Relaxed structures from a DFT study of these cases:
- an S vacancy with added F near the interface of h-BN on monolayer MoS2
- an S vacancy near the interface of h-BN on monolayer MoS2

They can include metastable forms and reference structures, such as a clean host or a free molecule. Learned potentials proposed many of the starting structures, and made any amorphous part.

A periodic cell (B126Mo26N126S51, charge +2), relaxed in r2SCAN+rVV10:
329
Lattice="11.4384 0 0 0 19.8119 0 0 0 16.3476" pbc="T T T"
S 1.623 0.454 1.495
S 9.999 1.233 1.456
S 6.925 1.972 1.49
S 3.84 2.749 1.52
S 0.741 3.523 1.493
S 9.144 4.278 1.493
S 6.043 5.041 1.524
S 2.957 5.805 1.535
S 11.323 6.571 1.543
S 8.248 7.328 1.544
S 5.163 8.093 1.545
S 0.324 14.965 1.55
S 8.684 15.723 1.536
S 5.601 16.486 1.545
S 2.519 17.242 1.545
S 10.897 18.02 1.5
S 7.792 18.788 1.497
S 4.713 19.522 1.534
S 2.084 8.86 1.55
S 10.445 9.621 1.553
S 7.365 10.377 1.553
S 4.283 11.143 1.554
S 1.203 11.912 1.556
S 9.564 12.669 1.552
S 6.483 13.43 1.551
S 3.402 14.197 1.555
Mo 11.283 0.004 3.024
Mo 8.286 0.744 3.02
Mo 10.428 2.963 3.018
Mo 7.383 3.747 3.049
Mo 5.166 1.488 3.075
Mo 2.052 2.237 3.051
Mo 4.282 4.525 3.075
Mo 1.196 5.282 3.085
Mo 9.564 6.041 3.09
Mo 6.484 6.811 3.089
Mo 3.402 7.578 3.096
Mo 0.325 8.343 3.103
Mo 8.685 9.103 3.104
Mo 5.603 9.867 3.104
Mo 2.523 10.635 3.107
Mo 10.882 11.4 3.107
Mo 7.803 12.16 3.104
Mo 4.723 12.925 3.107
Mo 1.641 13.695 3.108
Mo 10.001 14.459 3.097
Mo 6.926 15.22 3.096
Mo 3.84 15.983 3.104
Mo 0.753 16.753 3.096
Mo 9.127 17.533 3.059
Mo 6.048 18.271 3.088
Mo 2.949 19.027 3.088
S 1.562 0.499 4.605
S 6.991 1.979 4.598
S 3.826 2.747 4.617
S 0.708 3.454 4.601
S 9.138 4.192 4.603
S 6.055 5.013 4.621
S 2.963 5.784 4.637
S 11.322 6.551 4.644
S 8.242 7.308 4.645
S 5.165 8.078 4.649
S 8.691 15.755 4.636
S 5.615 16.499 4.648
S 2.513 17.258 4.648
S 10.851 18.091 4.611
S 7.856 18.828 4.607
S 4.717 19.541 4.634
S 2.088 8.849 4.655
S 10.443 9.616 4.658
S 7.364 10.375 4.657
S 4.286 11.139 4.659
S 1.203 11.91 4.66
S 9.562 12.677 4.655
S 6.488 13.439 4.655
S 3.402 14.201 4.66
S 0.313 14.977 4.652
B 4.92 0.177 7.933
N 8.733 0.178 7.892
B 2.469 0.65 7.92
N 6.282 0.649 7.913
B 0.018 1.122 7.903
N 3.831 1.121 7.919
N 1.38 1.594 7.922
B 9.005 1.594 7.905
B 6.554 2.065 7.918
N 10.367 2.066 7.906
B 4.103 2.537 7.928
N 7.916 2.538 7.925
N 5.465 3.009 7.921
B 5.737 4.424 7.941
N 4.647 5.367 7.944
B 4.92 6.783 7.947
N 6.282 7.254 7.949
N 5.465 9.613 7.949
B 10.639 16.687 7.927
N 0.563 17.159 7.921
N 9.549 17.631 7.911
B 0.835 18.574 7.909
N 2.197 19.046 7.921
B 9.822 19.046 7.894
B 7.371 19.518 7.919
N 11.184 19.518 7.885
B 1.652 3.009 7.958
N 3.013 3.481 7.954
B 10.639 3.481 7.971
N 0.562 3.952 7.993
B 8.189 3.953 7.966
N 9.55 4.423 8.001
B 3.285 4.896 7.968
N 7.099 4.895 7.964
B 0.834 5.368 8.024
N 2.195 5.839 8.004
B 9.822 5.838 8.029
B 7.372 6.31 7.977
N 8.733 6.781 8.013
B 2.468 7.254 7.989
B 0.017 7.725 8.028
N 3.829 7.726 7.953
N 1.378 8.197 8.003
B 9.005 8.197 8.002
B 6.554 8.669 7.955
N 10.366 8.668 8.013
B 4.102 9.141 7.955
N 7.916 9.14 7.972
B 1.651 9.612 7.983
N 3.013 10.085 7.969
B 10.639 10.083 7.986
N 0.562 10.555 7.978
B 8.188 10.556 7.979
B 5.737 11.029 7.988
N 9.549 11.028 7.974
B 3.286 11.5 7.996
N 7.098 11.501 7.994
B 0.835 11.971 7.979
N 4.648 11.972 8.017
N 2.197 12.443 7.999
B 9.821 12.443 7.978
B 7.37 12.915 8.02
N 11.184 12.914 7.969
N 8.732 13.387 7.999
B 2.47 13.858 8.02
B 0.018 14.329 7.969
N 1.38 14.801 7.989
B 9.004 14.802 7.988
B 6.553 15.273 8.048
N 10.366 15.273 7.953
B 4.103 15.744 8.048
N 7.915 15.745 8.008
B 1.653 16.215 7.973
N 3.014 16.687 8.004
B 8.187 17.159 7.959
B 5.736 17.63 7.998
B 3.286 18.102 7.969
N 7.098 18.102 7.955
N 4.647 18.574 7.973
N 11.183 6.31 8.051
B 4.92 13.387 8.053
N 6.281 13.859 8.059
N 3.831 14.33 8.062
N 5.464 16.217 8.054
N 4.962 0.124 11.227
B 8.774 0.124 11.217
N 2.511 0.596 11.222
B 6.324 0.596 11.222
N 0.059 1.067 11.213
B 3.872 1.068 11.225
B 1.421 1.539 11.219
N 9.047 1.539 11.211
N 6.596 2.011 11.219
B 10.409 2.011 11.214
N 4.145 2.483 11.226
B 7.957 2.483 11.217
N 1.694 2.954 11.223
B 5.506 2.954 11.227
B 3.055 3.426 11.229
N 10.681 3.426 11.218
B 0.604 3.898 11.226
N 8.229 3.898 11.224
N 5.779 4.37 11.236
B 9.591 4.37 11.227
N 3.328 4.841 11.239
B 7.14 4.841 11.236
N 0.877 5.313 11.238
B 4.689 5.313 11.244
B 2.238 5.785 11.245
N 9.864 5.785 11.242
N 7.412 6.256 11.249
B 11.226 6.256 11.246
B 3.055 16.634 11.249
N 10.681 16.634 11.244
B 0.604 17.106 11.241
N 8.23 17.106 11.241
N 5.779 17.578 11.24
B 9.592 17.578 11.235
N 3.328 18.049 11.238
B 7.141 18.049 11.234
N 0.877 18.521 11.229
B 4.689 18.521 11.235
B 2.238 18.993 11.229
N 9.864 18.993 11.221
N 7.413 19.465 11.222
B 11.226 19.464 11.22
N 4.962 6.728 11.256
B 8.774 6.728 11.252
N 2.511 7.2 11.259
B 6.323 7.2 11.259
N 0.06 7.672 11.259
B 3.872 7.672 11.263
B 1.421 8.143 11.264
N 9.047 8.143 11.264
N 6.596 8.615 11.27
B 10.409 8.615 11.266
N 4.145 9.087 11.272
B 7.957 9.087 11.27
N 1.694 9.559 11.273
B 5.506 9.558 11.274
B 3.055 10.03 11.275
N 10.681 10.03 11.274
B 0.604 10.502 11.275
N 8.23 10.502 11.275
N 5.779 10.973 11.277
B 9.592 10.974 11.275
N 3.328 11.445 11.278
B 7.141 11.445 11.276
N 0.876 11.917 11.275
B 4.689 11.917 11.276
B 2.238 12.389 11.275
N 9.864 12.389 11.274
N 7.413 12.86 11.274
B 11.225 12.86 11.272
N 4.962 13.332 11.272
B 8.774 13.332 11.27
N 2.51 13.804 11.27
B 6.323 13.804 11.269
N 0.059 14.276 11.265
B 3.872 14.275 11.267
B 1.421 14.747 11.262
N 9.047 14.747 11.261
N 6.596 15.219 11.26
B 10.408 15.219 11.257
N 4.144 15.691 11.258
B 7.958 15.691 11.254
N 1.693 16.162 11.251
B 5.506 16.162 11.253
B 10.643 3.476 14.442
N 0.566 3.948 14.439
N 9.554 4.419 14.439
N 11.187 6.306 14.45
B 4.923 0.173 14.522
N 8.736 0.174 14.524
B 2.472 0.646 14.525
N 6.285 0.645 14.524
B 0.021 1.118 14.505
N 3.834 1.117 14.534
N 1.383 1.59 14.504
B 9.009 1.589 14.495
B 6.558 2.06 14.521
N 10.371 2.062 14.471
B 4.106 2.533 14.529
N 7.92 2.532 14.495
B 1.655 3.005 14.479
N 5.468 3.004 14.538
N 3.016 3.476 14.506
B 8.193 3.948 14.478
B 5.741 4.419 14.536
B 3.288 4.891 14.517
N 7.103 4.89 14.513
B 0.838 5.363 14.454
N 2.199 5.835 14.496
B 9.826 5.834 14.455
B 7.375 6.305 14.529
N 8.737 6.777 14.499
B 2.471 7.249 14.536
B 0.021 7.72 14.502
N 1.382 8.192 14.535
B 9.009 8.192 14.534
N 10.37 8.663 14.532
N 4.652 11.967 14.538
B 7.374 12.911 14.528
B 4.924 13.382 14.496
N 8.736 13.383 14.544
B 2.474 13.853 14.523
N 6.285 13.854 14.484
N 3.835 14.325 14.482
N 1.384 14.796 14.538
B 9.008 14.797 14.535
B 6.557 15.268 14.473
B 4.107 15.739 14.472
N 7.918 15.74 14.501
B 1.656 16.211 14.53
N 5.468 16.211 14.455
N 3.018 16.683 14.497
B 8.191 17.155 14.514
B 5.74 17.626 14.482
N 9.552 17.627 14.549
B 3.289 18.098 14.509
N 7.101 18.098 14.501
B 0.839 18.57 14.546
N 4.651 18.569 14.502
N 2.2 19.042 14.533
B 9.825 19.043 14.54
B 7.374 19.513 14.516
N 11.187 19.515 14.545
N 4.65 5.362 14.551
B 4.923 6.777 14.572
N 6.286 7.248 14.579
N 3.833 7.72 14.58
B 6.558 8.664 14.587
B 4.106 9.136 14.591
N 7.92 9.135 14.574
B 1.655 9.607 14.568
N 5.468 9.608 14.601
N 3.017 10.08 14.586
B 10.643 10.079 14.566
N 0.566 10.551 14.576
B 8.191 10.551 14.575
B 5.74 11.024 14.567
N 9.553 11.023 14.58
B 3.29 11.495 14.56
N 7.102 11.496 14.562
B 0.839 11.966 14.574
N 2.201 12.438 14.554
B 9.825 12.439 14.572
N 11.188 12.91 14.58
B 0.022 14.325 14.562
N 10.37 15.269 14.561
B 10.642 16.684 14.557
N 0.567 17.155 14.558

A periodic cell (B126Mo26N126S51, charge +1, net moment 1 μB), relaxed in r2SCAN+rVV10:
329
Lattice="11.4384 0 0 0 19.8119 0 0 0 16.3476" pbc="T T T"
S 2.896 0.321 1.493
S 11.27 1.103 1.464
S 8.195 1.838 1.487
S 5.109 2.617 1.518
S 2.009 3.397 1.492
S 10.418 4.148 1.492
S 7.319 4.909 1.522
S 4.228 5.676 1.534
S 1.154 6.441 1.541
S 9.522 7.196 1.541
S 6.437 7.963 1.542
S 3.355 8.728 1.548
S 0.278 9.487 1.55
S 8.637 10.246 1.549
S 10.836 12.537 1.548
S 7.753 13.301 1.548
S 1.601 14.831 1.546
S 9.955 15.593 1.534
S 6.87 16.354 1.541
S 3.794 17.108 1.542
S 0.734 17.887 1.498
S 9.061 18.654 1.495
S 5.984 19.386 1.532
S 5.556 11.013 1.551
S 2.478 11.777 1.553
S 4.676 14.065 1.551
Mo 9.55 0.61 3.02
Mo 3.322 2.107 3.05
Mo 0.263 2.838 3.021
Mo 8.656 3.614 3.048
Mo 1.122 19.68 3.024
Mo 6.436 1.353 3.075
Mo 5.553 4.394 3.075
Mo 2.466 5.154 3.086
Mo 10.836 5.911 3.089
Mo 7.76 6.68 3.087
Mo 4.674 7.447 3.095
Mo 1.595 8.211 3.102
Mo 9.957 8.971 3.102
Mo 6.877 9.738 3.102
Mo 3.796 10.504 3.105
Mo 0.716 11.267 3.105
Mo 9.075 12.03 3.102
Mo 5.995 12.795 3.105
Mo 2.916 13.561 3.106
Mo 11.275 14.327 3.096
Mo 8.196 15.09 3.094
Mo 5.114 15.85 3.102
Mo 2.03 16.619 3.095
Mo 10.401 17.402 3.058
Mo 7.318 18.137 3.088
Mo 4.222 18.893 3.088
S 2.837 0.366 4.606
S 8.259 1.846 4.599
S 5.096 2.614 4.617
S 1.979 3.329 4.603
S 10.41 4.066 4.604
S 7.332 4.881 4.621
S 4.234 5.655 4.638
S 1.152 6.423 4.646
S 9.516 7.178 4.646
S 6.44 7.949 4.649
S 9.961 15.624 4.635
S 6.884 16.365 4.649
S 3.789 17.123 4.649
S 0.69 17.955 4.611
S 9.125 18.695 4.607
S 5.988 19.404 4.636
S 3.359 8.719 4.656
S 0.275 9.482 4.658
S 8.636 10.245 4.656
S 5.558 11.011 4.659
S 2.477 11.776 4.66
S 10.834 12.545 4.655
S 7.758 13.309 4.654
S 4.676 14.069 4.659
S 1.591 14.842 4.652
B 4.546 0.202 7.935
N 8.358 0.201 7.906
B 2.095 0.672 7.914
N 5.907 0.674 7.944
N 3.457 1.145 7.944
B 11.082 1.144 7.885
N 1.006 1.616 7.893
B 8.63 1.617 7.914
N 9.992 2.088 7.887
B 1.278 3.031 7.936
B 10.264 3.503 7.912
N 0.189 3.974 7.925
N 9.174 4.447 7.93
B 0.461 5.39 7.949
B 9.447 5.862 7.937
N 10.809 6.333 7.928
B 11.082 7.749 7.941
N 9.992 8.693 7.942
N 5.09 16.238 7.933
N 2.638 16.71 7.948
B 5.363 17.653 7.922
B 2.911 18.125 7.922
N 6.724 18.125 7.924
B 0.46 18.596 7.921
N 4.273 18.598 7.909
N 1.822 19.069 7.908
B 9.447 19.068 7.914
B 6.996 19.541 7.925
N 10.809 19.54 7.889
B 6.179 2.089 7.976
B 3.729 2.56 7.989
N 7.54 2.56 7.954
N 5.09 3.031 8.018
N 2.639 3.502 7.989
B 7.812 3.976 7.968
B 5.362 4.446 8.036
B 2.912 4.918 8.016
N 6.723 4.918 8.015
N 4.273 5.389 8.049
N 1.823 5.86 7.989
B 6.995 6.333 7.998
B 4.545 6.804 8.028
N 8.357 6.805 7.955
B 2.095 7.276 7.986
N 5.906 7.276 8.012
N 3.456 7.747 8.005
N 1.005 8.22 7.955
B 8.63 8.22 7.955
B 6.179 8.691 7.987
B 3.728 9.163 7.985
N 7.541 9.164 7.968
B 1.277 9.636 7.974
N 5.09 9.634 7.978
N 2.639 10.107 7.975
B 10.265 10.108 7.983
N 0.188 10.58 7.993
B 7.814 10.579 7.989
B 5.363 11.05 7.976
N 9.176 11.051 8.009
B 2.911 11.523 7.987
N 6.725 11.522 7.989
B 0.46 11.995 8.03
N 4.273 11.994 7.973
N 1.821 12.466 8.017
B 9.448 12.466 8.046
B 6.998 12.937 8.008
B 4.545 13.409 7.976
N 8.359 13.409 8.046
B 2.093 13.881 8.014
N 5.908 13.88 7.983
N 3.455 14.352 7.976
N 1.004 14.824 8.036
B 8.631 14.823 8.038
B 6.18 15.294 7.971
B 3.728 15.766 7.953
N 7.542 15.766 7.993
B 1.276 16.238 7.989
B 10.264 16.709 7.996
N 0.187 17.181 7.969
B 7.814 17.181 7.959
N 9.175 17.653 7.954
N 10.809 12.938 8.065
B 11.081 14.352 8.06
N 9.992 15.296 8.053
N 4.547 0.201 11.226
B 8.36 0.201 11.221
N 2.096 0.673 11.218
B 5.909 0.673 11.226
B 3.458 1.145 11.223
N 11.084 1.145 11.211
B 1.007 1.616 11.216
N 8.633 1.616 11.218
N 6.182 2.088 11.226
B 9.994 2.088 11.216
N 3.73 2.559 11.226
B 7.543 2.56 11.225
N 1.279 3.031 11.221
B 5.092 3.031 11.23
B 2.641 3.503 11.229
N 10.267 3.503 11.223
B 0.19 3.975 11.227
N 7.816 3.975 11.232
N 5.364 4.446 11.239
B 9.177 4.447 11.233
N 2.913 4.918 11.24
B 6.726 4.918 11.242
N 0.462 5.39 11.241
B 4.275 5.39 11.246
B 1.824 5.862 11.246
N 9.45 5.862 11.245
B 10.811 6.333 11.249
N 1.279 16.239 11.247
B 2.641 16.711 11.245
N 10.267 16.711 11.242
B 0.19 17.183 11.237
N 7.815 17.183 11.241
N 5.364 17.654 11.241
B 9.177 17.654 11.234
N 2.913 18.126 11.234
B 6.726 18.126 11.236
N 0.462 18.598 11.223
B 4.275 18.598 11.233
B 1.824 19.07 11.224
N 9.45 19.07 11.221
N 6.999 19.541 11.227
B 10.811 19.541 11.218
N 6.999 6.333 11.252
N 4.547 6.805 11.258
B 8.36 6.805 11.254
N 2.096 7.277 11.259
B 5.909 7.277 11.26
B 3.458 7.749 11.263
N 11.084 7.748 11.261
B 1.007 8.22 11.265
N 8.633 8.22 11.265
N 6.181 8.692 11.269
B 9.994 8.692 11.267
N 3.73 9.164 11.271
B 7.543 9.164 11.27
N 1.279 9.635 11.272
B 5.092 9.635 11.273
B 2.641 10.107 11.274
N 10.267 10.107 11.272
B 0.19 10.579 11.273
N 7.815 10.579 11.274
N 5.364 11.05 11.276
B 9.177 11.05 11.273
N 2.913 11.522 11.275
B 6.726 11.522 11.274
N 0.462 11.994 11.273
B 4.275 11.994 11.275
B 1.824 12.465 11.273
N 9.449 12.465 11.272
N 6.998 12.937 11.272
B 10.811 12.937 11.27
N 4.547 13.409 11.271
B 8.36 13.409 11.268
N 2.096 13.881 11.267
B 5.909 13.88 11.268
B 3.458 14.352 11.265
N 11.084 14.352 11.262
B 1.007 14.824 11.259
N 8.632 14.824 11.26
N 6.181 15.296 11.259
B 9.994 15.296 11.255
N 3.73 15.768 11.255
B 7.543 15.767 11.254
B 5.092 16.239 11.252
N 5.091 3.026 14.443
B 5.363 4.441 14.446
B 4.546 0.196 14.527
N 8.359 0.195 14.527
B 2.095 0.667 14.511
N 5.908 0.668 14.519
N 3.457 1.139 14.497
B 11.082 1.138 14.517
N 1.006 1.61 14.505
B 8.631 1.611 14.513
B 6.18 2.083 14.479
N 9.993 2.082 14.523
B 3.73 2.554 14.459
N 7.541 2.555 14.49
B 1.279 3.025 14.491
N 2.64 3.497 14.458
B 10.265 3.497 14.524
N 0.189 3.968 14.52
B 7.813 3.97 14.493
N 9.175 4.44 14.529
B 2.913 4.912 14.467
N 6.724 4.913 14.471
B 0.462 5.383 14.536
N 4.274 5.384 14.451
N 1.823 5.854 14.513
B 6.996 6.327 14.512
B 4.546 6.798 14.494
B 2.096 7.27 14.541
N 5.907 7.27 14.515
N 3.457 7.741 14.532
N 9.177 11.045 14.541
B 0.461 11.989 14.519
N 1.822 12.46 14.534
B 9.449 12.46 14.499
B 6.998 12.931 14.538
N 10.81 12.932 14.477
N 8.36 13.403 14.495
B 2.094 13.875 14.525
B 11.082 14.346 14.466
N 1.005 14.818 14.489
B 8.632 14.817 14.484
N 9.993 15.289 14.457
N 7.542 15.761 14.519
B 1.277 16.232 14.508
B 10.265 16.703 14.479
N 0.188 17.176 14.493
B 7.814 17.175 14.526
N 9.176 17.647 14.504
B 0.46 18.591 14.514
N 1.822 19.064 14.534
B 9.448 19.063 14.516
B 6.997 19.536 14.535
N 10.81 19.535 14.517
B 9.448 5.855 14.555
N 10.81 6.326 14.577
N 8.358 6.798 14.56
B 11.083 7.742 14.586
N 1.006 8.213 14.582
B 8.631 8.214 14.578
B 6.18 8.685 14.556
N 9.993 8.686 14.594
B 3.729 9.157 14.563
N 7.542 9.157 14.575
B 1.278 9.63 14.573
N 5.091 9.629 14.574
N 2.639 10.101 14.576
B 10.266 10.102 14.564
N 0.189 10.574 14.557
B 7.815 10.573 14.561
B 5.364 11.044 14.577
B 2.911 11.517 14.566
N 6.726 11.516 14.564
N 4.274 11.988 14.581
B 4.546 13.403 14.569
N 5.909 13.875 14.56
N 3.456 14.347 14.56
B 6.181 15.289 14.553
B 3.728 15.761 14.565
N 5.091 16.233 14.582
N 2.638 16.705 14.553
B 5.363 17.648 14.572
B 2.911 18.12 14.552
N 6.725 18.12 14.559
N 4.274 18.593 14.568

A periodic cell (B126Mo26N126S51, charge -1, net moment 1 μB), relaxed in r2SCAN+rVV10:
329
Lattice="11.4384 0 0 0 19.8119 0 0 0 16.3476" pbc="T T T"
S 10.268 1.081 1.429
S 1.934 0.328 1.458
S 7.17 1.864 1.453
S 4.111 2.628 1.499
S 1.006 3.38 1.492
S 9.409 4.131 1.496
S 6.3 4.919 1.516
S 3.212 5.67 1.535
S 0.145 6.426 1.549
S 0.586 14.813 1.549
S 8.948 15.572 1.539
S 5.873 16.335 1.537
S 2.793 17.096 1.531
S 11.153 17.858 1.486
S 8.069 18.619 1.479
S 4.997 19.383 1.509
S 8.51 7.187 1.55
S 5.416 7.956 1.555
S 2.34 8.716 1.563
S 10.704 9.475 1.567
S 7.624 10.233 1.568
S 4.541 10.998 1.568
S 1.462 11.764 1.569
S 9.823 12.521 1.564
S 6.746 13.281 1.562
S 3.666 14.047 1.561
Mo 8.515 0.638 2.965
Mo 5.438 1.356 3.049
Mo 2.338 2.103 3.036
Mo 10.692 2.788 3.015
Mo 7.635 3.617 3.039
Mo 0.171 19.691 2.971
Mo 4.544 4.392 3.07
Mo 1.453 5.135 3.085
Mo 9.829 5.891 3.091
Mo 6.743 6.674 3.095
Mo 3.658 7.434 3.107
Mo 0.583 8.195 3.116
Mo 8.944 8.956 3.118
Mo 5.86 9.725 3.119
Mo 2.782 10.49 3.123
Mo 11.142 11.254 3.123
Mo 8.064 12.015 3.119
Mo 4.985 12.78 3.119
Mo 1.902 13.551 3.116
Mo 10.265 14.314 3.105
Mo 7.191 15.075 3.101
Mo 4.113 15.84 3.099
Mo 1.026 16.614 3.078
Mo 9.396 17.384 3.059
Mo 6.322 18.133 3.066
Mo 3.229 18.892 3.062
S 1.854 0.367 4.599
S 7.249 1.849 4.592
S 4.102 2.606 4.604
S 0.976 3.29 4.603
S 9.399 4.03 4.604
S 6.314 4.873 4.619
S 3.217 5.632 4.643
S 8.955 15.618 4.639
S 5.885 16.371 4.645
S 2.783 17.131 4.635
S 11.139 17.974 4.588
S 8.124 18.716 4.583
S 4.995 19.406 4.616
S 0.143 6.393 4.655
S 8.505 7.154 4.657
S 5.421 7.933 4.662
S 2.344 8.701 4.67
S 10.703 9.467 4.674
S 7.624 10.23 4.673
S 4.544 10.998 4.675
S 1.463 11.77 4.675
S 9.824 12.538 4.67
S 6.75 13.3 4.667
S 3.667 14.068 4.666
S 0.579 14.85 4.656
B 4.855 0.203 7.931
N 8.668 0.204 7.887
B 2.404 0.675 7.915
N 6.217 0.675 7.916
N 3.766 1.146 7.917
B 11.392 1.147 7.893
N 1.315 1.619 7.911
B 8.94 1.619 7.907
B 6.49 2.091 7.925
N 10.302 2.091 7.906
B 4.038 2.562 7.916
N 7.852 2.563 7.947
B 1.586 3.034 7.932
N 5.401 3.034 7.932
N 2.948 3.506 7.93
B 10.575 16.713 7.932
B 8.122 17.185 7.936
N 9.484 17.656 7.902
N 7.032 18.128 7.941
B 0.77 18.599 7.92
N 2.132 19.071 7.94
B 9.757 19.072 7.883
B 7.306 19.543 7.908
N 11.119 19.544 7.884
B 10.574 3.506 7.967
N 0.497 3.978 7.977
B 8.124 3.977 7.992
B 5.673 4.449 7.961
N 9.485 4.449 8.023
B 3.22 4.921 7.951
N 7.035 4.92 8.008
B 0.769 5.392 8.005
N 4.583 5.392 7.959
N 2.13 5.864 7.983
B 7.307 6.334 8.025
B 4.855 6.807 7.969
B 2.403 7.279 7.979
N 6.217 7.278 7.999
B 11.39 7.749 8.034
N 3.765 7.751 7.96
N 1.313 8.222 8.001
B 8.94 8.22 8.041
B 6.489 8.693 7.993
N 10.301 8.693 8.04
B 4.038 9.166 7.965
N 7.851 9.165 8.015
B 1.586 9.637 7.987
N 5.4 9.638 7.974
N 2.948 10.11 7.976
B 10.573 10.108 8.004
N 0.497 10.581 7.995
B 8.122 10.58 7.995
B 5.671 11.054 7.994
N 9.484 11.052 7.99
B 3.221 11.526 8.007
N 7.033 11.525 7.995
B 0.77 11.996 7.999
N 4.583 11.998 8.022
N 2.132 12.469 8.027
B 9.757 12.468 7.979
B 7.305 12.941 8.002
N 11.119 12.94 7.989
N 8.667 13.412 7.982
B 2.405 13.884 8.049
N 6.216 13.884 8.041
B 11.392 14.355 7.989
N 1.315 14.826 8.031
B 8.939 14.827 7.969
B 6.488 15.3 8.024
N 10.302 15.298 7.96
N 7.849 15.77 7.98
B 1.587 16.242 8.009
N 5.399 16.242 8.048
N 2.948 16.713 8.041
N 0.498 17.184 7.951
B 5.671 17.657 7.989
B 3.221 18.128 7.986
N 4.582 18.599 7.979
B 9.757 5.863 8.052
N 11.118 6.335 8.054
N 8.668 6.806 8.065
B 4.855 13.413 8.051
N 3.766 14.356 8.08
B 4.038 15.771 8.062
N 4.854 0.202 11.216
B 8.667 0.202 11.207
N 2.403 0.674 11.21
B 6.215 0.674 11.213
B 3.765 1.146 11.214
N 11.39 1.145 11.202
B 1.313 1.617 11.208
N 8.939 1.617 11.204
N 6.488 2.089 11.214
B 10.301 2.089 11.206
N 4.037 2.561 11.219
B 7.85 2.561 11.213
N 1.586 3.032 11.217
B 5.398 3.032 11.222
B 2.947 3.504 11.225
N 10.573 3.504 11.216
B 0.496 3.976 11.225
N 8.122 3.976 11.225
N 5.671 4.448 11.236
B 9.484 4.447 11.229
N 3.22 4.919 11.241
B 7.032 4.919 11.239
N 0.769 5.391 11.242
B 4.581 5.391 11.247
N 9.756 5.863 11.247
B 7.85 15.769 11.25
N 1.586 16.241 11.244
B 5.399 16.241 11.248
B 2.947 16.712 11.241
N 10.573 16.712 11.235
B 0.496 17.184 11.231
N 8.122 17.184 11.232
N 5.671 17.656 11.232
B 9.484 17.656 11.225
N 3.22 18.128 11.227
B 7.033 18.128 11.225
N 0.769 18.599 11.216
B 4.582 18.599 11.224
B 2.131 19.071 11.217
N 9.756 19.071 11.209
N 7.305 19.543 11.213
B 11.118 19.542 11.207
B 2.13 5.862 11.25
N 7.305 6.335 11.256
B 11.118 6.334 11.253
N 4.854 6.806 11.263
B 8.667 6.806 11.259
N 2.403 7.278 11.267
B 6.216 7.278 11.267
B 3.764 7.749 11.272
N 11.39 7.75 11.269
B 1.313 8.221 11.274
N 8.939 8.222 11.274
N 6.488 8.693 11.28
B 10.301 8.693 11.277
N 4.037 9.165 11.283
B 7.85 9.165 11.281
N 1.586 9.637 11.284
B 5.399 9.636 11.284
B 2.948 10.108 11.285
N 10.573 10.108 11.285
B 0.497 10.58 11.285
N 8.122 10.58 11.286
N 5.671 11.052 11.287
B 9.484 11.052 11.285
N 3.22 11.523 11.286
B 7.033 11.523 11.285
N 0.769 11.995 11.284
B 4.582 11.995 11.284
B 2.131 12.467 11.281
N 9.756 12.467 11.281
N 7.305 12.938 11.279
B 11.118 12.939 11.277
N 4.854 13.41 11.277
B 8.667 13.41 11.274
N 2.403 13.882 11.272
B 6.216 13.882 11.272
B 3.765 14.354 11.268
N 11.39 14.354 11.265
B 1.313 14.826 11.26
N 8.939 14.825 11.26
N 6.488 15.297 11.258
B 10.301 15.297 11.253
N 4.037 15.769 11.254
B 10.571 3.502 14.441
B 8.121 3.974 14.449
N 9.482 4.446 14.418
B 9.754 5.86 14.444
N 2.946 16.709 14.443
B 4.852 0.199 14.499
N 8.665 0.201 14.511
B 2.4 0.671 14.502
N 6.213 0.671 14.503
N 3.762 1.143 14.51
B 11.388 1.144 14.492
N 1.311 1.615 14.495
B 8.938 1.616 14.48
B 6.487 2.087 14.498
N 10.299 2.088 14.458
B 4.035 2.558 14.522
N 7.849 2.559 14.465
B 1.583 3.031 14.495
N 5.397 3.03 14.511
N 2.945 3.502 14.518
N 0.494 3.975 14.456
B 5.67 4.444 14.512
B 3.217 4.916 14.533
N 7.032 4.917 14.471
B 0.766 5.389 14.479
N 4.58 5.388 14.541
N 2.127 5.86 14.524
B 7.304 6.331 14.493
N 11.115 6.332 14.461
N 8.665 6.803 14.466
N 6.214 7.274 14.546
B 11.387 7.746 14.516
B 8.937 8.217 14.518
N 10.298 8.69 14.528
N 2.129 12.465 14.546
B 4.852 13.409 14.513
B 2.402 13.88 14.503
N 6.213 13.88 14.515
N 3.763 14.351 14.469
B 11.389 14.352 14.543
N 1.312 14.822 14.495
B 6.485 15.296 14.498
N 10.299 15.295 14.548
B 4.035 15.766 14.452
N 7.847 15.767 14.524
B 1.585 16.238 14.477
N 5.396 16.238 14.455
B 10.572 16.71 14.532
N 0.495 17.18 14.497
B 8.119 17.182 14.524
B 5.668 17.653 14.474
N 9.482 17.653 14.536
B 3.218 18.124 14.464
N 7.029 18.125 14.499
B 0.767 18.596 14.499
N 4.579 18.596 14.468
N 2.128 19.067 14.481
B 9.754 19.069 14.524
B 7.303 19.54 14.509
N 11.116 19.54 14.51
B 4.852 6.802 14.565
B 2.4 7.274 14.562
N 3.762 7.746 14.593
N 1.31 8.218 14.559
B 6.486 8.689 14.572
B 4.035 9.162 14.605
N 7.848 9.161 14.558
B 1.583 9.633 14.587
N 5.397 9.633 14.601
N 2.945 10.106 14.601
B 10.571 10.104 14.572
N 0.494 10.577 14.584
B 8.12 10.577 14.582
B 5.669 11.05 14.585
N 9.482 11.049 14.587
B 3.218 11.522 14.571
N 7.03 11.521 14.582
B 0.767 11.993 14.573
N 4.58 11.994 14.556
B 9.754 12.465 14.587
B 7.302 12.937 14.563
N 11.117 12.936 14.572
N 8.664 13.409 14.574
B 8.937 14.824 14.555
